Simulation summary

Q: What does GGA-PBEsol give for a (101) slab of Nb4AlB (space group P4/mcc) (d_slab = 5.8 Å)?
A: The work function is 3.9 eV.

Task: estimate the GGA-PBEsol result for BaCaZn2Sn2 (space group Imm2).
Answer: calculated Eg 0.0 eV

Q: What does HSE give for a (11-20) slab of KBiSSe (space group R3m) (d_slab = 8.3 Å)?
A: The surface energy is 0.2 J/m².

Q: What does r²SCAN give for Ge substituting for Ga in ScGaAl2N4 (space group Cmmm) (1 in 4)?
A: The substitutional energy is 2.5 eV.

Q: What does r²SCAN+SOC give for the (101) surface of BaScAs (space group P4/nmm) (15.9 Å film)?
A: The DOS near EF (about ±0.2 eV) is 0.943 states/eV per atom.

Task: estimate the r²SCAN result for a (110) slab of Ag4Cu (space group Pmmm) (d_slab = 6.8 Å).
Answer: surface energy 1.0 J/m²

Task: estimate the GGA-PBEsol result for a (110) slab of Hf5CN4 (space group C2/m) (d_slab = 12.1 Å).
Answer: work function 3.6 eV

Task: estimate the HSE result for Ba3AuGa (space group Fmmm).
Answer: DOS near EF (about ±0.4 eV) 0.678 states/eV per atom

Task: estimate the LDA result for neutral interstitial H in Nb10Ge7 (space group P-31m) (Nb-rich case, periodic cell with 34 atoms) (remark: doubtful: it includes the strain energy of another functional's geometry).
Answer: E_f -0.7 eV

Q: What does SCAN+rVV10 give for Nb substituting for W in WAl5 (space group P6322) (1 in 6) (remark: doubtful: it includes the strain energy of another functional's geometry)?
A: The substitutional energy is -0.7 eV.

Task: estimate the LDA result for a Ca substitutional on Te (6-fold site) in beta-arsenic(III) telluride (space group R-3m) (1 out of 21) (remark: doubtful: it includes the strain energy of another functional's geometry).
Answer: substitutional energy -0.1 eV

Q: What does vdW-DF-C09 give for a K substitutional on Sr in Sr2Pt3Sn (space group R-3m) (1 out of 8)?
A: The substitutional energy is 1.5 eV.

Task: estimate the r²SCAN result for a neutral S vacancy defect (site 3 of 3) in a sheet of WMoS3Se (supercell size: 36 atoms, reference: pure elements).
Answer: E_f 3.3 eV

Q: What does DD-RSH-CAM give for a neutral Zn vacancy defect in Fr4ZnP2 (space group R-3m) (calculated in a cell of 28 atoms) (remark: doubtful)?
A: The calculated largest spacing between adjacent energy levels near the Fermi level is 1.366 eV and the calculated HOMO-LUMO gap is 1.366 eV.

Q: What does HISS give for a (10-10) slab of Y6GaAs2 (space group P-62m) (d_slab = 6.8 Å) (remark: doubtful: it includes the strain energy of another functional's geometry)?
A: The surface energy is 0.7 J/m².

Q: What does HSEsol give for InGa5Al2N8 (space group P-42m)?
A: The calculated largest spacing between adjacent energy levels near the Fermi level is 3.032 eV and the calculated HOMO-LUMO gap is 3.032 eV.

Q: What does PET-OMat-S (machine-learned potential) give for a (001) slab of AuBiTe (space group P2_13) (d_slab = 13.8 Å)?
A: The surface energy is 0.2 J/m².

Task: estimate the HISS result for a (100) slab of BeHg2Te3 (space group Cmc2_1) (d_slab = 19.6 Å).
Answer: calculated Eg 1.9 eV

Q: What does HISS give for the (10-10) surface of Pt3Cu2 (space group P-3m1) (4.7 Å film)?
A: The work function is 5.3 eV.

Q: What does r²SCAN give for Zr5Ti3Pd2Au2 (space group Imm2)?
A: The vt (polycrystal) is 2.099 km/s and the elastic Debye temperature θD is 263.3 K.

Q: What does MACE-MPA-0 (machine-learned potential) give for Sc3Mn2PdGe3 (space group Amm2) (remark: not the ground state)?
A: The atomic volume is 17 A^3/atom.

Q: What does PET-MAD-S 1.6 (machine-learned potential) give for B2NP (space group Pmn21)?
A: The elastic Debye temperature θD is 1236 K.

Task: estimate the r²SCAN result for gallium(III) phosphide (space group P4_2/mnm).
Answer: bulk modulus B 81 GPa
In experiments on GaP (zincblende, F-43m), the bulk modulus is 88 GPa.

Task: estimate the GGA-PBEsol result for Cr3Mo3Ge2 (space group R32).
Answer: atomic volume 13 A^3/atom

Q: What does HISS give for cubic ReO3 (space group Pm-3m)?
A: The calculated Eg is 0.0 eV.
In the lab, it shows a band gap of 0 eV (metallic, no gap).

Task: estimate the LDA result for half-Heusler TiRhSb.
Answer: directional harmonic mean hole mass ⟨1/mh*⟩⁻¹ 0.699 mₑ

Task: estimate the GGA-PBEsol result for La3FeGa3Ge2 (space group P-62m) (remark: without LO-TO splitting).
Answer: highest phonon wavenumber at q = 0 (without LO–TO splitting) 183 1/cm

Q: What does MACE-MPA-0 (machine-learned potential) give for HfZrCoSi2 (space group C2/m)?
A: The formation energy per atom is -0.9 eV atom⁻¹.

Task: estimate the SCAN result for the (100) surface of Ga3NP2 (space group I-4m2) (7.3 Å film).
Answer: electron affinity (EA) 4.5 eV

Task: estimate the HSE result for a (100) slab of actinium oxychloride (space group P4/nmm) (d_slab = 10.5 Å).
Answer: surface energy 0.7 J/m²

Q: What does HSE give for Ca3PbMo2O10 (space group Pmm2)?
A: The median optical excitation energy is 8.431 eV.

Task: estimate the vdW-DF result for a neutral Li-on-Nb antisite in ferroelectric LiNbO3 (space group R3c) (40-atom cell, from the pure elements) (remark: doubtful: it includes the strain energy of another functional's geometry).
Answer: E_f 11.2 eV